Computed values

In4Mg5Pd4(101) slab (space group I4/m), 9.9-Å-thick slab
functional: r2SCAN meta-GGA
DOS within ~0.2 eV of EF: 0.383 states/eV per atom

V8Co (space group I4/mmm), (110) surface, 6.2 Å film
functional: MACE-MPA-0 (machine-learned potential)
γ_surf: 2.57 J/m²

CsUAuTe3 (space group Cmcm), (110) surface, 4.2 Å film
functional: DFT-LDA
CBM depth below vacuum: 3.77 eV

Al4CoNi2(100) slab (space group C2/m), 8.8-Å-thick slab
functional: vdW-DF3-opt2
DOS within ~0.2 eV of EF: 0.374 states/eV per atom

N3U2 (space group P-3m1), S-on-N substitution (4-fold site), sublattice concentration 1/18
functional: HSE03
cell spin magnetic moment: 19 Bohr magnetons
maximum spin magnetic moment on a single atom: 1.481 Bohr magnetons

Ga2Ni4Sr (space group I4/mcm)
functional: MACE-MPA-0 (machine-learned potential)
bulk modulus K: 95 GPa

BrNaO2S (space group P2_1/m)
functional: r2SCAN meta-GGA
remark: doubtful: it relaxed to a cell whose proportions differ from the given one's by over 8%
lowest ω_opt(Γ) (< 0 if imaginary): 44.15 cm^-1

AuMg3Zn2 (space group P4/mmm)
functional: r2SCAN meta-GGA
lattice constant a: 3.302 Å
unit-cell edge length c: 9.542 Å
density ρ: 6.396 g/cc
mean nearest-neighbor separation: 2.815 Å
shortest nearest-neighbor distance: 2.807 Å

Cu4Pt3(11-20) slab (space group R3m), 4.0-Å-thick slab
functional: HSE06 hybrid DFT
remark: doubtful: it includes the strain energy of another functional's geometry
γ_surf: 1.90 J/m²

Sn5Ge4Si (space group C2)
functional: r2SCAN meta-GGA
lattice constant a: 6.086 Å
unit-cell parameter b: 30.65 Å
unit-cell edge length c: 4.303 Å

CaGaGeRh2(100) slab (space group I4mm), 4.2-Å-thick slab
functional: SG4
remark: doubtful: it includes the strain energy of another functional's geometry
γ_surf: 1.61 J/m²

BaN2Ti (space group P4/nmm), neutral H at an interstitial site, 32-site supercell
functional: r2SCAN+D3(BJ)
theoretical widest DOS gap near the Fermi level EF: 0.915 eV
theoretical energy gap between occupied and unoccupied states: 0.000 eV